{"compound": "BaCa3S4", "space_group": "Cmmm", "method": "GGA-PBEsol", "cell volume per atom [Å³ per atom]": 25}
{"compound": "intermetallic Hf3Ru4Zn", "space_group": "R-3m, no. 166", "method": "r2SCAN+D3(BJ)-ATM", "cell volume per atom [Å³ per atom]": 16}
{"compound": "yttrium scandium indium phosphide Y2ScInP4", "space_group": "I-4m2, no. 119", "method": "r²SCAN", "cell volume per atom [Å³ per atom]": 22}
{"compound": "BeTl2GeTe4", "space_group": "Fmm2, no. 42", "method": "PET-MAD-S 1.6 (machine-learned potential)", "cell volume per atom [Å³ per atom]": 30}
{"compound": "intermetallic Pt4Ag2InGa", "space_group": "P4/mmm, no. 123", "system": "(001) in-plane biaxial strain of +2%", "method": "r²SCAN", "cell volume per atom [Å³ per atom]": 16}
{"compound": "cadmium mercury zinc sulfide Cd2HgZnS4", "space_group": "Pm, no. 6", "method": "GGA-PBEsol", "cell volume per atom [Å³ per atom]": 23}
{"compound": "barium vanadium phosphide BaVP2", "space_group": "P4/nmm, no. 129", "method": "GGA-PBEsol", "cell volume per atom [Å³ per atom]": 23}
{"compound": "intermetallic Pt2NiSn", "space_group": "P4/mmm, no. 123", "method": "r²SCAN", "cell volume per atom [Å³ per atom]": 15}
{"compound": "indium gallium aluminum phosphide InGa2Al2P5", "space_group": "C2221, no. 20", "method": "GGA-PBEsol", "cell volume per atom [Å³ per atom]": 21}
{"compound": "Zr2SiGeO8", "space_group": "I-4m2, no. 119", "method": "TPSS", "cell volume per atom [Å³ per atom]": 12}
{"compound": "Co2TaN3", "space_group": "C2/m", "method": "GGA-PBEsol", "cell volume per atom [Å³ per atom]": 9}
{"compound": "cobalt nickel vanadium selenide CoNiV4Se8", "space_group": "P-1, no. 2", "system": "at p = 15 GPa", "method": "r²SCAN", "cell volume per atom [Å³ per atom]": 15}
{"compound": "Si4CSn3", "space_group": "Pmm2, no. 25", "method": "GFN1-xTB (tight binding)", "cell volume per atom [Å³ per atom]": 21}
{"compound": "V2CoIrSi2", "space_group": "P-4m2", "method": "GGA-PBEsol", "cell volume per atom [Å³ per atom]": 14}
{"compound": "intermetallic Cu3AuSn6", "space_group": "R-3m, no. 166", "system": "-1% [0001] uniaxial strain", "method": "PET-MAD-S 1.6 (machine-learned potential)", "cell volume per atom [Å³ per atom]": 22}
{"compound": "RbKH2I4", "space_group": "I422, no. 97", "system": "ordered, space group I422, 100% unlike pairs", "method": "GGA-PBEsol", "cell volume per atom [Å³ per atom]": 35}